A Ga_Mn center in manganese sulfide [I-4m2, #119] (1 out of 16) was studied in r²SCAN, where its total spin magnetic moment of the cell equals 4 Bohr magnetons and its highest spin moment of any atom equals 4.131 Bohr magnetons.

Within PET-OMAD-S (machine-learned potential), HfMoAs2 (hafnium molybdenum arsenide) [Imm2, #44] is found to have a formation energy of -0.66 eV atom⁻¹.

The (100) facet of orthorhombic magnesium silicon nitride (slab thickness = 10.6 Å) was studied in PBEsol+D3, where its electron affinity (EA) equals 2.42 eV.

The (110) surface of rock-salt ZrN [Fm-3m] (6.4 Å film) was studied in PBEsol, where its avg. NN distance rNN equals 2.168 Å, its film thickness t from the outermost nuclear positions equals 4.666 Å and its smallest interatomic separation equals 2.145 Å.

A sheet of AlGaTe2 was studied in PBEsol, where its ionization potential equals 4.97 eV.

Within PBE, ordered Ga0.25Sc0.75N [Pmm2, #25] is found to have a unit-cell edge length a of 3.627 Å, a b lattice parameter of 4.521 Å, a lattice parameter c of 6.373 Å, a D_calc of 4.141 g/cm^3, an avg. NN distance rNN of 2.081 Å and an average distance from Ga to its 5 nearest neighbors of 2.144 Å.

Within LDA, Ge2BiSbTe5 [Cm, #8] is found to have a formation energy of -0.07 eV atom⁻¹.

Within r²SCAN, a neutral Va_Al center (site 2 of 3) in ordered ZnGa0.5Al1.5O4 [Cm, #8] (28-atom cell, chemical potentials of the pure elements) (remark: doubtful: it includes the strain energy of another functional's geometry) is found to have a formation enthalpy of 11.41 eV.

The (010) facet of BiCuTeSe [Pmc21, #26] (slab thickness = 13.1 Å) was studied in PBE, where its ionization potential equals 4.64 eV.

The (11-20) facet of SrMg2N2 (strontium magnesium nitride) [P-3m1, #164] (slab thickness = 5.5 Å) was studied in PET-OMAD-S (machine-learned potential), where its surface energy γ equals 1.47 J/m^2.

Within PET-OMat-S (machine-learned potential), the (001) facet of C54 titanium disilicide [Fddd, #70] (slab thickness = 6.3 Å) is found to have a surface energy γ of 1.72 J/m^2.

Within PBE, a sheet of W2MoReS8 (tungsten molybdenum rhenium sulfide) (remark: doubtful) is found to have a N(E) within ~0.4 eV of EF of 0.364 states/eV per atom.

A sheet of Sb2Se2Te [R3m, #160] (3-layer-thick film) was studied in LDA (remark: doubtful), where its ionization potential equals 5.77 eV.

antiperovskite Sc3InC [Pm-3m] was studied in PBE, where its volume per atom equals 18.9 Å^3/atom.

Within optB88-vdW, the (0001) facet of dhcp palladium (slab thickness = 15.8 Å) is found to have a N(E) within ~0.2 eV of EF of 2.340 states/eV per atom.

Within PBEsol, the (001) facet of indium bismuthide [P4/nmm, #129] (slab thickness = 4.9 Å) is found to have an avg. NN distance rNN of 3.059 Å, a film thickness t from the outermost nuclear positions of 3.699 Å and a smallest interatomic separation of 3.059 Å.

Within SevenNet-0 (machine-learned potential), the (101) facet of Mo-Ni compound MoNi [P4/mmm, #123] (slab thickness = 10.7 Å) is found to have a surface energy γ of 2.23 J/m^2.

The (001) facet of vanadium dioxide [Pnma, #62] (slab thickness = 4.2 Å) was studied in PBEsol, where its net magnetization equals 0.33 μ_B/atom.

The (010) facet of InGaAlSb3 (indium gallium aluminum antimonide) [Cm, #8] (slab thickness = 13.3 Å) was studied in r²SCAN, where its electron affinity (EA) equals 3.95 eV.

Within PBE+D3(BJ), the (11-20) facet of ordered Ga0.6Al0.4P0.2As0.8 [R3m, #160] (slab thickness = 6.0 Å) is found to have an electron affinity (EA) of 4.76 eV.

Within PBE, a (110) film of Hf-Pt-Cu compound Hf2PtCu (approx. thickness 9 Å, Mn instead of the outermost Cu) is found to have a N(E) within ~0.2 eV of EF of 0.827 states/eV per atom.

Within PBEsol, the (100) facet of lanthanum copper oxyselenide [P4/nmm, #129] (slab thickness = 8.0 Å) is found to have an ionization potential of 3.66 eV.

The (111) facet of fluorite-type nickel disilicide (slab thickness = 15.7 Å) was studied in PBE, where its avg. NN distance rNN equals 2.344 Å, its film thickness t from the outermost nuclear positions equals 13.95 Å and its smallest interatomic separation equals 2.325 Å.

The (111) facet of L12 Ir3Ta (slab thickness = 6.8 Å) was studied in r²SCAN, where its work function Φ equals 5.25 eV.